{"formula": "Rb3K2I5", "sg": "Immm, no. 71", "xc": "r2SCAN+D3(BJ)-ATM", "orientationally averaged effective hole mass (harmonic average) [m_0]": 1.190}
{"formula": "Pt2Si2S5O", "sg": "Cm, no. 8", "xc": "MACE-MPA-0 (machine-learned potential)", "remark": "doubtful: it includes the strain energy of another functional's geometry", "energy relative to the composition-weighted average of PtSiS3 and PtSiO3 in their C2/m forms [meV atom⁻¹]": -3.610}
{"formula": "CaCuPN", "sg": "P4/nmm, no. 129", "xc": "vdW-DF-cx", "formation enthalpy [eV atom⁻¹]": -0.84}
{"formula": "ZnTlAlSe3Te", "sg": "P1, no. 1", "xc": "PET-MAD-S 1.6 (machine-learned potential)", "remark": "without LO-TO splitting", "highest optical phonon frequency at Γ [cm⁻¹]": 345}
{"formula": "CuGePTe", "sg": "R3m, no. 160", "xc": "r²SCAN", "D(E) averaged from about 0.2 eV below to about 0.2 eV above EF [states/eV per atom]": 0.291, "mean Fermi speed [10⁵ m/s]": 4.301}
{"formula": "SrCaNCl", "sg": "P6_3mc, no. 186", "xc": "v2-sregTM", "remark": "doubtful", "orientationally averaged effective hole mass (harmonic average) [m_0]": 4.017}
{"formula": "YIn2Cu3O6", "sg": "C2/m", "xc": "HSE06", "calculated band gap Eg [eV]": 2.40}
{"formula": "La2AgSi", "sg": "Fm-3m", "xc": "WC", "D(E) averaged from about 0.2 eV below to about 0.2 eV above EF [states/eV per atom]": 0.897, "mean Fermi speed [10⁵ m/s]": 2.513}
{"formula": "In5AlP4As2", "sg": "P3m1, no. 156", "xc": "PET-MAD-S 1.6 (machine-learned potential)", "remark": "without LO-TO splitting", "highest optical phonon frequency at Γ [cm⁻¹]": 424}
{"formula": "GaBAl4N6", "sg": "Cm, no. 8", "xc": "r²SCAN", "me* [m_0]": 0.38}
{"formula": "Sc3As2S", "sg": "P-3m1, no. 164", "xc": "SevenNet-l3i5 (machine-learned potential)", "formation enthalpy [eV atom⁻¹]": -1.55}
{"formula": "Sc2PC", "sg": "R-3m, no. 166", "xc": "SCAN", "formation enthalpy [eV atom⁻¹]": -0.98}
{"formula": "Y3CoNi2", "sg": "P4/mmm, no. 123", "xc": "HSE06", "formation enthalpy [eV atom⁻¹]": -0.41}
{"formula": "Mg3N2", "sg": "P6_3/mmc, no. 194", "xc": "SG4", "remark": "without LO-TO splitting", "highest optical phonon frequency at Γ [cm⁻¹]": 665}
{"formula": "Ti5Rh3", "sg": "Im-3m, no. 229", "xc": "PBEsol", "formation enthalpy [eV atom⁻¹]": -0.63}
{"formula": "Ca6SnSe2S6", "sg": "Fm-3m", "xc": "r²SCAN", "orientationally averaged effective hole mass (harmonic average) [m_0]": 0.552}